DFT results

When C22H34N2Ni2O20 [P-1] is calculated with r2SCAN+rVV10, the second-order elastic constant C24 is 3.6 GPa, the second-order elastic constant C25 is 3.4 GPa, the second-order elastic constant C26 is 5.0 GPa, the second-order elastic constant C34 is -12.4 GPa, the second-order elastic constant C35 is 14.1 GPa and the second-order elastic constant C36 is -2.6 GPa.

We ran r2SCAN + spin-orbit coupling on Bi₂CdMgBa [P3m1] and found that its r²SCAN energy gap with spin-orbit interaction is 0.00 eV.

When SmRhSn [P-62m] is calculated with r2SCAN meta-GGA, the Sn 5p orbital occupancy per atom is 2.7 and the occupied Sn 5p band center relative to the Fermi level is -2.67 eV.

When SrAu9Al2 [I41/amd] is calculated with r2SCAN meta-GGA, the Au 5d orbital occupancy per atom is 9.7, the occupied Au 5d band center relative to the Fermi level is -4.80 eV, the Al 3p orbital occupancy per atom is 2.6 and the occupied Al 3p band center relative to the Fermi level is -4.33 eV.

When ZnAu₁₄Pt [Amm2] is calculated with r2SCAN meta-GGA, the V_zz(Zn) is -2.03 ×10²¹ V/m², the η_Q(Zn) is 0.57, the Zn quadrupolar coupling magnitude is 5.99 MHz and the highest zero-field quadrupole resonance frequency of the Zn nuclei is 1.70 MHz.

When C₉H₇N₃O [C2/c] is calculated with r2SCAN+rVV10 shifted to the HSE06 gap, the refractive index n_b at 589 nm is 1.54, the refractive index at 589 nm normal to the ab plane is 1.95 and the refractive index for 589 nm light polarised parallel to the a-axis is 2.24.

When SnCrF₅ [Immm] is calculated with r2SCAN+U, the Néel temperature is 9.0 K, the mean-field estimate of the ordering temperature is 63 K, the paramagnetic Curie–Weiss temperature is -64 K, the magnon band width is 11 meV and the maximum magnon velocity v_max is 6.4 km/s.

When KNaFeBr4 [P21] is calculated with r2SCAN+U+rVV10, the energy offset ΔE to the next same-spin valence band is 0.00 eV.

We ran r2SCAN+rVV10 on C₆H₄N₂S₃ [Cc] and found that its electron effective mass m* is 4.60 m_0.

We ran r2SCAN meta-GGA on RuSi₂ [Cmce] and found that its incompressibility is 201 GPa.

We ran r2SCAN+U on FeMgF₄ [P1̄] and found that its paramagnetic Curie–Weiss temperature is -11 K.

When Al₉Ir₂Y₃ [Immm] is calculated with r2SCAN meta-GGA, the Drude plasma energy ħΩ_p is 2.81 eV, the RMS Fermi velocity is 4.88 ×10⁵ m/s, the product of electrical resistivity ρ and carrier mean free path λ is 33.2 ×10⁻¹⁶ Ω m², the minimum plasma frequency is 2.60 eV, the largest intraband plasma frequency is 3.18 eV and the resistivity × MFP along the best axis is 29.9 ×10⁻¹⁶ Ω m².